Si(001) covered by Zr₅Si₃, with segregated As by DFT-r2SCAN → specific interface energy γi 0.78 J/m2
Si(001) covered by TiB₂ by DFT-r2SCAN → specific interface energy γi 2.52 J/m2
InP(110) covered by V₅Si₃ by DFT-r2SCAN → specific interface energy γi 1.19 J/m2
AlP(001) covered by Y by DFT-r2SCAN → specific interface energy γi -2.26 J/m2
SiGe(110) covered by PdZn by DFT-r2SCAN → specific interface energy γi 0.68 J/m2
HfSi on Si(111), with segregated Pt by DFT-r2SCAN → specific interface energy γi 0.60 J/m2
ZnTe(001) covered by V by DFT-r2SCAN → specific interface energy γi 0.76 J/m2
4H-SiC(0001) covered by NbPd₃ by DFT-r2SCAN → specific interface energy γi 1.35 J/m2
ZnO(0001̄) covered by WIr by DFT-r2SCAN → specific interface energy γi 2.48 J/m2
InAlAs₂(110) covered by VIr₃ by DFT-r2SCAN → specific interface energy γi 1.07 J/m2
LaPt5 on Si(110) by DFT-r2SCAN → specific interface energy γi -0.91 J/m2
Sc on ZnSe(001) by DFT-r2SCAN → specific interface energy γi -2.45 J/m2
Si(110) covered by ErSi, with segregated Ba by DFT-r2SCAN → specific interface energy γi 0.82 J/m2
V on ZnSe(110) by DFT-r2SCAN → specific interface energy γi 0.59 J/m2
RhPb on GaN(000-1) by DFT-r2SCAN → specific interface energy γi 1.72 J/m2
ZnO(0001̄) covered by TiPt₈ by DFT-r2SCAN → specific interface energy γi 0.79 J/m2